1. neutral Al atom interacting with a neutral Au atom in vacuum, lowest electronic state found, classical scattering, repulsive part of the potential, vs. center-of-mass energy: scalar-relativistic PBE0 (remark: not checked against measurements) σ_MT(E = 100 eV) 3.98 Å², σ_MT(E = 300 eV) 2.47 Å², σ_MT(E = 1000 eV) 1.28 Å², σ_MT(E = 3000 eV) 0.644 Å²
2. gaseous Se(NEtMe)(OH), name: (ethylmethylamido)(hydroxo)selenium: ωB97X-D3(BJ) stockholder (Hirshfeld) charge on Se 0.16 e, Hirshfeld partial charge on the ethylmethylamino group -0.03 e, charge on the hydroxy group from Hirshfeld population analysis -0.14 e
3. Si, Al–C defect pair (Al_{Si}–C_{i}), charge -1, atom: C with 3 Si at 1.76 to 1.80 Å, part of the defect: HSE06 ΔSCF on r2SCAN geometries (remark: such values missed their lab check; one k-point can split like atoms by about 0.3 eV) C 1s XPS chemical shift vs. C on the Si site (q = 0) -3.01 eV
4. amorphous oxide with a metal composition of In:Ga:Zn = 1:1:4, Zn atom (bonded to 5 O at 1.90 to 2.36 Å), defect-free, melt-quenched sample 2: DFT (r2SCAN) (remark: such values missed their lab check; a learned potential made the glass) electric quadrupole interaction constant C_Q(⁶⁷Zn) -27.2 MHz, quadrupolar asymmetry parameter η_Q 0.85
5. Si(110)/SiO2/HfO2 stack, mean line of the regular O atoms inside the amorphous SiO2 on the channel's lower face in a stack: HSE06 ΔSCF (remark: one small model of the interface; includes this model's interface dipole) depth of the O 1s core level below the Si valence band maximum, calibrated using one measured XPS peak 531.76 eV
6. the aqueous cleavage of the Si-Br bond of SiH3-Br by water, 3 further explicit waters, in pure water, associative path: ωB97M-V/SMD//B3LYP-D4 (remark: this method missed its lab check; no saddle was found, so a constrained structure stands in for it; in ωB97M-V/SMD it lies below a neighboring minimum, so is no barrier from that side) first transition-state free energy referenced to the reactants at infinite separation (silicon–oxygen bond formation, 25 °C) 19.6 kJ mol⁻¹
7. polar orthorhombic HfO2 (Pca21, No. 29), C–vacancy defect pair (CO–VO), charge -1, spin 1/2, on the O site with 3 Hf at a mean 2.10 Å and the O site with 4 Hf at a mean 2.18 Å, about C1 symmetry, nucleus: Hf with 6 O at 2.09 to 2.29 Å and 1 C at 2.13 Å, 6.33 Å from the atom with the most spin: PBEsol on HSE06 geometries (remark: hardly checked against measurements for such a metal; this charge is never the stable one; the electron may be partly the host's own; the orbital term is left out, and may be large; the isotropic part lacks core polarization) Hf-177 isotropic HFCC 44.4 MHz, ¹⁷⁷Hf anisotropic hyperfine parameter b (A∥ = a + 2b) 1.52 MHz
8. elementary step Al(CH3CH(CH2)CH3)Br2* → CH3CH(CH2)CH3* + AlBr2* on Al3Ta(110) with Al termination: rev-vdW-DF2 (remark: this method missed its lab check) energy barrier for the surface reaction from the adsorbed initial state 0.54 eV, energy of the activated complex relative to the reactant in the gas phase -1.69 eV